We ran DFT-r2SCAN on a Pt atom occupying a Rh lattice site (PtRh) (site 1 of 2) in cubic Al16Rh7Ti6 [Fm-3m] (1 in 7) and found that its ΔE_sub is -0.50 eV. When a Be atom occupying a Pd lattice site (BePd) in MoSi2-type PdTi2 [I4/mmm] (1 in 9) is calculated with DFT-PBEsol, the N(E) within ~0.4 eV of E_F is 0.792 states/eV per atom.